DFT-r2SCAN gives rutile GeO₂ (P42/mnm) doped with F on 2.08% of the O sites (1.5×10²¹ cm⁻³) (periodic neutral impurities, r2SCAN lattice of the undoped host, spin-orbit coupling neglected) (remark: the same calculation in HSE06 missed its lab check) a computed band gap change of the undoped host at the same electron concentration in a jellium background of 0.002 eV, an absorption-edge upshift ΔE (undoped host + jellium, same electron concentration n) of 1.526 eV, an optical mass m_opt with the donors replaced by host atoms and jellium at the same free-electron count of 0.491 m₀ and an unscreened plasma energy E_p of the undoped host with an equal conduction-electron density on a uniform positive background of 2.05 eV. r²SCAN+rVV10 gives the etch step (*Ge)2GeF2 + F(g) → (*Ge)GeF3 + *Ge• (F• breaking the Ge-Ge back bond; once the site has reacted with 1 HF) on Ge(100)-(2×1), with one H on each dimer atom (1.28 nm² cell) (remark: its electronic state is in doubt) a bond distance of the new Ge–F bond in the final state of 1.74 Å. RPBE + harmonic transition-state theory predicts that S interstitial migration in Co (space group P6₃/mmc) (ferromagnetic, along the fastest direction, lying in the (001) plane) (remark: not checked against measurements; most of the impurity would be trapped at vacancies, so a measured diffusivity would be lower) has a log₁₀ D (D in m²/s) at 100 °C of -13.2, a log₁₀ D (D in m²/s) at 400 °C of -10.1, a log₁₀ D (D in m²/s) at 800 °C of -8.7, an apparent activation energy of the diffusion coefficient at 400 °C of 0.51 eV and a log10 D_0 (D_0 in m²/s, T = 400 °C) of -6.3. HSE06 band edges on the r²SCAN+rVV10 line-up gives a shorted capacitor of wurtzite Zn0.67Mg0.33O (0001) between Al-ended RuAl(001) electrodes (8 cation planes thick, ordered alloy with zigzag chains of the rarer cation, CsCl-type RuAl strained to fit the film, abrupt single-domain model) (remark: this method missed its lab check; the electrode is strained by up to 5.9%; sensitive to the k-mesh; carriers spilled into the film in r2SCAN+rVV10, so barriers and fields reflect a pinned band edge, not the interface) an electron Schottky barrier height with polarization pointing away from the interface of 0.09 eV, a Φ_n (P pointing toward the interface) of -0.24 eV, a hole injection barrier at the electrode from which the polarization points away of 3.37 eV and a hole Schottky barrier height with polarization pointing toward the interface of 3.70 eV.